Simulation summary

1. YMo2SbO9 in C2/c: r²SCAN shifted to the HSE06 gap refractive index at 589 nm (at 59° from c) 2.08, refractive index at 589 nm (along b) 2.09, refractive index at 589 nm (at 26° from a) 2.12
2. SrGaCmO4 in I4mm: r²SCAN shifted to the HSE06 gap refractive index at 589 nm (across c) 2.03, refractive index at 589 nm (along c) 2.06
3. Ca3AsP in P2_1/c: r²SCAN+rVV10 shifted to the HSE06 gap refractive index at 589 nm (at 22° from c) 3.44, refractive index at 589 nm (at 14° from a) 3.50, refractive index at 589 nm (along b) 3.59
4. TaMnLi4O6 in C2: r²SCAN+U shifted to the HSE06 gap refractive index at 589 nm (at 36° from c) 1.93, refractive index at 589 nm (along b) 1.98, refractive index at 589 nm (at 18° from a) 2.11
5. CoK2S2 in Ibam: r²SCAN+rVV10 shifted to the HSE06 gap refractive index at 589 nm (along a) 1.91, refractive index at 589 nm (along b) 1.91, refractive index at 589 nm (along c) 2.10
6. CsGe2Cl5 in I4/mcm: r²SCAN+rVV10 shifted to the HSE06 gap refractive index at 589 nm (across c) 2.05, refractive index at 589 nm (along c) 1.97
7. Ba2VCl6 in P21/c: r²SCAN+U+rVV10 shifted to the HSE06 gap refractive index at 589 nm (at 25° from a) 1.79, refractive index at 589 nm (along b) 1.82, refractive index at 589 nm (at 58° from c) 1.82
8. MoTeSe in P63mc: r²SCAN+rVV10 shifted to the HSE06 gap refractive index at 589 nm (across c) 5.26, refractive index at 589 nm (along c) 3.94
9. VZnBi2O6 in P4mm: r²SCAN+U shifted to the HSE06 gap refractive index at 589 nm (across c) 2.44, refractive index at 589 nm (along c) 2.35
10. C4H9Br3FMnN in P2_1: r²SCAN+rVV10 shifted to the HSE06 gap refractive index at 589 nm (at 35° from c) 1.72, refractive index at 589 nm (at 14° from a) 1.74, refractive index at 589 nm (along b) 1.77
11. VAgKBr6 in C2: r²SCAN+U+rVV10 shifted to the HSE06 gap refractive index at 589 nm (at 29° from a) 1.72, refractive index at 589 nm (along b) 3.14, refractive index at 589 nm (at 34° from c) 2.45
12. Y3CuSnSe7 in P63: r²SCAN shifted to the HSE06 gap refractive index at 589 nm (across c) 3.21, refractive index at 589 nm (along c) 3.14
13. sodium perchlorate in Pnma: r²SCAN shifted to the HSE06 gap refractive index at 589 nm (along a) 1.58, refractive index at 589 nm (along b) 1.58, refractive index at 589 nm (along c) 1.57; vs experiment: NaClO4 (Cmcm): refractive index = 1.4617 (at 589 nm, anisotropic crystal); NaClO4 (phase not stated): refractive index = 1.4617 (at 589 nm, orthorhombic, single index listed)
14. PbFe2Se4O12 in P1: r²SCAN+U shifted to the HSE06 gap refractive index at 589 nm (at 21° from b) 2.02, refractive index at 589 nm (at 11° from c) 2.12, refractive index at 589 nm (at 11° from a) 2.15
15. AlSr2HO3 in I4mm: r²SCAN shifted to the HSE06 gap refractive index at 589 nm (across c) 1.84, refractive index at 589 nm (along c) 1.88
16. strontium tellurate in P2/c: r²SCAN shifted to the HSE06 gap refractive index at 589 nm (at 26° from a) 1.84, refractive index at 589 nm (along b) 1.86, refractive index at 589 nm (at 29° from c) 1.89
17. UBi2NaSe6 in R3: r²SCAN+rVV10 shifted to the HSE06 gap refractive index at 589 nm (across c) 4.03, refractive index at 589 nm (along c) 4.13
18. AlGaZnSe4 in I-4: r²SCAN shifted to the HSE06 gap refractive index at 589 nm (across c) 2.62, refractive index at 589 nm (along c) 2.63
19. ScCuCaTe2Se in Cmcm: r²SCAN shifted to the HSE06 gap refractive index at 589 nm (along a) 3.55, refractive index at 589 nm (along b) 3.58, refractive index at 589 nm (along c) 3.68
20. AsP2O7 in P1: r²SCAN shifted to the HSE06 gap refractive index at 589 nm (at 53° from b) 1.73, refractive index at 589 nm (at 37° from b) 1.74, refractive index at 589 nm (at 26° from c) 1.76
21. Ba3SiS5 in I4/mcm: r²SCAN+rVV10 shifted to the HSE06 gap refractive index at 589 nm (across c) 2.29, refractive index at 589 nm (along c) 2.30
22. KAcPo2 in R-3m: r²SCAN shifted to the HSE06 gap + SOC refractive index at 589 nm (across c) 3.54, refractive index at 589 nm (along c) 2.97
23. C6H5O2N in P-1: r²SCAN+rVV10 shifted to the HSE06 gap refractive index at 589 nm (at 44° from b) 1.50, refractive index at 589 nm (at 24° from a) 1.95, refractive index at 589 nm (at 45° from c) 1.99
24. Sn3GeTe4 in R3m: r²SCAN+rVV10 shifted to the HSE06 gap refractive index at 589 nm (across c) 4.25, refractive index at 589 nm (along c) 4.80
25. Bi3SbSe6 in P21/m: r²SCAN shifted to the HSE06 gap + SOC refractive index at 589 nm (along c) 4.62, refractive index at 589 nm (along b) 4.94, refractive index at 589 nm (perpendicular to the bc plane) 5.21
26. GeS in P4/nmm: r²SCAN+rVV10 shifted to the HSE06 gap refractive index at 589 nm (across c) 6.39, refractive index at 589 nm (along c) 4.55; vs experiment: GeS (Pnma): refractive index = 3.5 (single crystal, 298 K, zero-frequency limit, electronic part only), refractive index = 3.267 (at 589 nm)
27. zinc gallium telluride in P-42m: r²SCAN shifted to the HSE06 gap + SOC refractive index at 589 nm (across c) 3.49, refractive index at 589 nm (along c) 3.54
28. BaMoF7 in P21/c: r²SCAN+U shifted to the HSE06 gap refractive index at 589 nm (perpendicular to the ab plane) 1.66, refractive index at 589 nm (along a) 1.69, refractive index at 589 nm (along b) 1.69
29. NaCu2SbCl6 in R-3: r²SCAN+rVV10 shifted to the HSE06 gap refractive index at 589 nm (across c) 2.20, refractive index at 589 nm (along c) 2.00
30. wadsleyite-type manganese(II) orthogermanate: r²SCAN+U shifted to the HSE06 gap refractive index at 589 nm (along a) 2.02, refractive index at 589 nm (along b) 2.03, refractive index at 589 nm (along c) 2.00; vs experiment: Mn2GeO4 (high-pressure form, orthorhombic, Pbam): refractive index = 2.04 (mean index)
31. C6H16B10 in P-1: r²SCAN+rVV10 shifted to the HSE06 gap refractive index at 589 nm (at 40° from a) 1.74, refractive index at 589 nm (at 58° from a) 1.77, refractive index at 589 nm (at 33° from b) 1.83
32. RbCu3O2 in P-3m1: r²SCAN shifted to the HSE06 gap refractive index at 589 nm (across c) 2.34, refractive index at 589 nm (along c) 1.83